DFT results

CaLa3Mn2TiNbO12 [No. 4] by r²SCAN+U => bulk modulus B 153 GPa
potassium cyanide (KCN) [No. 186] by r²SCAN => bulk modulus B 12 GPa [expt.: KCN (NaCl type, Fm-3m): bulk modulus 14.3 GPa]
Hf2TaC2N [No. 166] by r²SCAN => bulk modulus B 284 GPa
Li8Mn3Ti4O15 [No. 36] by r²SCAN+U => bulk modulus B 109 GPa
NaSbSe2 [No. 15] by r²SCAN+rVV10 => bulk modulus B 26 GPa
Pd3B [No. 62] by r²SCAN => bulk modulus B 192 GPa
Heusler Co2TiSn by PBEsol => bulk modulus B 187 GPa
CsSeO2F [No. 62] by r²SCAN => bulk modulus B 20 GPa
(NH4)5KTa6Cl20 [No. 8] by r²SCAN => bulk modulus B 11 GPa
NaMgCd6 [No. 187] by r²SCAN => bulk modulus B 46 GPa
MgB2C6 [P21/c] by r²SCAN => bulk modulus B 155 GPa
CoS2 [Pa-3] by r²SCAN => bulk modulus B 117 GPa [expt.: bulk modulus 118.3 GPa (cattierite, single crystal, isothermal, linear P-V fit to 3.6 GPa, static compression)]
Cs3Fe2Br9 [No. 167] by r²SCAN => bulk modulus B 13 GPa
V6InSn [No. 51] by r²SCAN => bulk modulus B 118 GPa
C4P2F12 [No. 2] by r²SCAN+rVV10 => bulk modulus B 12 GPa
alpha-barium metaborate by r²SCAN+rVV10 => bulk modulus B 48 GPa [expt.: BaB2O4 (β, R3): bulk modulus 60.6 GPa]
PrBi2O4Cl [No. 123] by r²SCAN+rVV10 => bulk modulus B 78 GPa
TiMoBe4 [P63/mmc] by r²SCAN => bulk modulus B 163 GPa
Cu3PdO4 [No. 65] by r²SCAN+U => bulk modulus B 169 GPa
K3Mn5Al2Ge2O18 [No. 1] by r²SCAN => bulk modulus B 71 GPa
L10-ordered MnGa by r²SCAN => bulk modulus B 101 GPa
diberyllium boride (Be2B) [No. 140] by r²SCAN => bulk modulus B 167 GPa [expt.: Be2B (Fm-3m): bulk modulus 152 GPa (ceramic, contains BeO and BeB2 impurities, some porosity)]
HfV2C [No. 129] by r²SCAN => bulk modulus B 172 GPa
YWO4 [No. 65] by r²SCAN+U => bulk modulus B 195 GPa
Ba7Ir6O19 [C2/m] by r²SCAN => bulk modulus B 113 GPa
RaCu2O3 [No. 141] by r²SCAN+U => bulk modulus B 103 GPa
Cu9Si12CO32F6 [P-1] by r²SCAN+U+rVV10 => bulk modulus B 44 GPa
BaYAuSe3 [No. 63] by r²SCAN+rVV10 => bulk modulus B 53 GPa
Cr2WO7 [No. 8] by r²SCAN => bulk modulus B 168 GPa
BeCN2 [P21/c] by r²SCAN => bulk modulus B 192 GPa
Ru2TaIn [No. 225] by r²SCAN => bulk modulus B 242 GPa
Ca2YCuOs4O14 [C2] by r²SCAN+U => bulk modulus B 183 GPa